gas-phase dissociation CHF2CHF2⁺ → CHF2⁺ + CHF2, parent molecule: 1,1,2,2-tetrafluoroethane / ωB97M-V//ωB97X-D3(BJ) (remark: not checked against measurements) / energy of dissociation at 0 K 1.20 eV
gas-phase dissociation ZrCl4(thf)⁺ → ZrCl3(thf) + Cl⁺, thf: tetrahydrofuran / ωB97M-V//ωB97X-D3(BJ) (remark: not checked against measurements) / energy of dissociation at 0 K 8.05 eV
fragmentation of gaseous GaH₂Br⁺ to GaHBr⁺ and a neutral H atom / ωB97M-V//ωB97X-D3(BJ) (remark: not checked against measurements) / energy of dissociation at 0 K 0.57 eV
the gas-phase dissociation CF3CH=CHF⁻ → CHFCHCF2 + F⁻, parent molecule: (E)-1,3,3,3-tetrafluoropropene / ωB97M-V//ωB97X-D3(BJ) (remark: not checked against measurements; the ion is at best metastable) / energy of dissociation at 0 K 1.27 eV
the gas-phase dissociation RuFCl2⁻ → RuFCl⁻ + Cl / ωB97M-V//ωB97X-D3(BJ) (remark: not checked against measurements) / energy of dissociation at 0 K 3.56 eV
fragmentation of gaseous SnFCl⁺ to SnF⁺ and a neutral Cl atom / ωB97M-V//ωB97X-D3(BJ) (remark: not checked against measurements) / energy of dissociation at 0 K 0.84 eV
gas-phase dissociation CF3CF=CH2⁻ → CH2CFCF2 + F⁻, parent molecule: 2,3,3,3-tetrafluoropropene / ωB97M-V//ωB97X-D3(BJ) (remark: not checked against measurements; the ion is at best metastable) / energy of dissociation at 0 K 1.27 eV
gas-phase dissociation Sn(iPr)⁻ → Sn + iPr⁻ / ωB97M-V//ωB97X-D3(BJ) (remark: not checked against measurements; an atom's spin-orbit lowering may be too small) / energy of dissociation at 0 K 3.09 eV
Cl atom loss from gas-phase MnOCl₂⁻ to give MnOCl⁻ / ωB97M-V//ωB97X-D3(BJ) (remark: not checked against measurements; the double hybrid and the other functionals disagree; spin-contaminated) / energy of dissociation at 0 K 3.75 eV
gas-phase dissociation AlMe2(OAc)⁻ → AlMe2 + OAc⁻ / ωB97M-V//ωB97X-D3(BJ) (remark: not checked against measurements; the ion is at best metastable) / energy of dissociation at 0 K 2.61 eV
gas-phase dissociation RhCp(CO)(OH2)⁻ (in loosely held pieces) → RhCp(OH2)⁻ (as loosely held pieces) + CO / ωB97M-V//ωB97X-D3(BJ) (remark: not checked against measurements) / energy of dissociation at 0 K 2.71 eV
the gas-phase dissociation Zn(vinyl)2⁺ → Zn(vinyl) + C2H3⁺ / ωB97M-V//ωB97X-D3(BJ) (remark: not checked against measurements) / energy of dissociation at 0 K 2.98 eV
gas-phase dissociation ZrCp(NMe2)⁺ (rearranged) → Zr(NMe2) + Cp⁺ / ωB97M-V//ωB97X-D3(BJ) (remark: not checked against measurements; a ground state's spin is unsure) / energy of dissociation at 0 K 7.52 eV
the gas-phase dissociation GeH(vinyl)⁺ (rearranged) → Ge(vinyl) + H⁺ / ωB97M-V//ωB97X-D3(BJ) (remark: not checked against measurements) / energy of dissociation at 0 K 9.12 eV
fragmentation of gaseous B(O)H⁺ to BO⁺ and a neutral H atom / ωB97M-V//ωB97X-D3(BJ) (remark: not checked against measurements) / energy of dissociation at 0 K 4.72 eV
F atom loss from gas-phase ClF₅⁻ to give ClF₄⁻ / ωB97M-V//ωB97X-D3(BJ) (remark: not checked against measurements) / energy of dissociation at 0 K 0.50 eV